First-principles data

orthorhombic BiPO<sub>4</sub> (space group Cmcm, no. 63), substitutional selenium impurity at the oxygen site (site 2 of 2), 6.25% Se-doped | HSE06 hybrid DFT | calculated largest gap near E<sub>F</sub> 4.462 eV | calculated HOMO-LUMO gap 4.462 eV; vs measured: undoped BiPO4 (phase not stated): band gap 3.7 eV
orthorhombic cadmium zinc tin oxide Cd<sub>3</sub>ZnSn<sub>2</sub>O<sub>8</sub> (space group Imm2, no. 44), substitutional aluminum impurity at the tin site, sublattice concentration 1/4 | DFT (PBEsol) | calculated largest gap near E<sub>F</sub> 0.551 eV | calculated HOMO-LUMO gap 0.000 eV
monoclinic strontium hafnium sulfide Sr<sub>2</sub>Hf<sub>3</sub>S<sub>8</sub> (space group C2/m, no. 12), substitutional fluorine impurity at the sulfur site (site 1 of 3), sublattice concentration 1/16 | HSE06 hybrid DFT | calculated largest gap near E<sub>F</sub> 2.522 eV | calculated HOMO-LUMO gap 0.000 eV
trigonal Zn<sub>5</sub>Mg<sub>3</sub>S<sub>5</sub>Te<sub>3</sub> (space group P3m1, no. 156), substitutional arsenic impurity at the sulfur site (site 5 of 5), sublattice concentration 1/15 | HSE06 hybrid DFT | calculated largest gap near E<sub>F</sub> 1.574 eV | calculated HOMO-LUMO gap 0.000 eV
tetragonal WO<sub>3</sub> (space group P4/ncc, no. 130), substitutional palladium impurity at the tungsten site, sublattice concentration 1/8 | HSE06 hybrid DFT | calculated largest gap near E<sub>F</sub> 1.058 eV | calculated HOMO-LUMO gap 0.587 eV | total spin moment m<sub>s</sub> of the cell 2 μ_B | largest on-site spin moment 1.057 μ_B; vs measured: undoped WO3 (monoclinic, P21/c): band gap 2.8 eV
triclinic strontium vanadium oxide SrV<sub>4</sub>O<sub>10</sub> (space group P-1, no. 2), substitutional sodium impurity at the vanadium site (site 2 of 4), sublattice concentration 1/8 | B3PW91 (remark: doubtful) | calculated largest gap near E<sub>F</sub> 2.149 eV
Na4RuH6 (space group R-3c), Fe substituting for Ru, 1 in 4 | HSE06 hybrid DFT | calculated largest gap near E<sub>F</sub> 3.360 eV | calculated HOMO-LUMO gap 3.360 eV
orthorhombic Ga<sub>5</sub>In<sub>3</sub>P<sub>5</sub>As<sub>3</sub> (space group Pmm2, no. 25) | DSH | calculated largest gap near E<sub>F</sub> 1.475 eV | calculated HOMO-LUMO gap 1.475 eV
rhombohedral Zn<sub>5</sub>HgS<sub>4</sub>Te<sub>2</sub> (space group R3, no. 146) | RS-DDH | calculated largest gap near E<sub>F</sub> 1.677 eV | calculated HOMO-LUMO gap 1.677 eV
Fe-langasite Sr<sub>3</sub>Fe<sub>3</sub>Si<sub>2</sub>NbO<sub>14</sub> | r2SCAN+rVV10 (remark: not the ground state) | calculated largest gap near E<sub>F</sub> 1.816 eV | calculated HOMO-LUMO gap 1.816 eV
tetragonal zirconium platinum antimonide Zr<sub>3</sub>Pt<sub>4</sub>Sb<sub>4</sub> (space group I-42m, no. 121), neutral antimony-on-zirconium antisite defect (site 1 of 2), periodic cell with 33 atoms | HSE06 hybrid DFT | calculated largest gap near E<sub>F</sub> 0.636 eV | calculated HOMO-LUMO gap 0.000 eV
rhombohedral ZnGeSn<sub>2</sub>O<sub>6</sub> (space group R3, no. 146), substitutional copper impurity at the zinc site, sublattice concentration 1/4 | r2SCAN meta-GGA | calculated largest gap near E<sub>F</sub> 1.031 eV | calculated HOMO-LUMO gap 0.000 eV
orthorhombic ZnCu<sub>2</sub>SiS<sub>4</sub>, substitutional zirconium impurity at the zinc site, sublattice concentration 1/4 | HSE06 hybrid DFT | calculated largest gap near E<sub>F</sub> 1.967 eV | calculated HOMO-LUMO gap 0.624 eV; vs measured: undoped ZnCu2SiS4 (wurtz-stannite, Pmn21): band gap 2.97 eV (300 K, indirect)
breyite (CaSiO<sub>3</sub>) (space group P-1, no. 2) | r2SCAN meta-GGA | calculated largest gap near E<sub>F</sub> 5.566 eV | calculated HOMO-LUMO gap 5.566 eV
monoclinic magnesium cadmium zinc oxide Mg<sub>4</sub>CdZnO<sub>6</sub> (space group C2/m, no. 12) | HSE06 hybrid DFT | calculated largest gap near E<sub>F</sub> 4.161 eV | calculated HOMO-LUMO gap 4.161 eV
tetragonal NiRbC<sub>2</sub>N<sub>2</sub>Cl (space group I4/mmm, no. 139) | DFT-LDA | calculated largest gap near E<sub>F</sub> 0.459 eV | calculated HOMO-LUMO gap 0.459 eV